formula  system  method  remark  result
O vacancy in the vicinity of the a-SiO2/a-La2O3 interface  1.6 Å into the amorphous SiO2 from interface 1  TASK  one site in one model; a metastable level in HSE06; a nearby site is lower; a lower state of another sort isn't counted; the same calculation in HSE06 missed its lab check  E(+1/0) − EV, with EV of amorphous La2O3 0.32 eV
O vacancy in the vicinity of the a-HfO2/a-La2O3 interface  1.5 Å into the amorphous La2O3 from interface 2, at a site bonded to 1 Hf + 2 La  TASK  one site in one model; a lower structure may be missing; the same calculation in HSE06 missed its lab check  E(+2/+1) − EV, with EV of amorphous La2O3 3.35 eV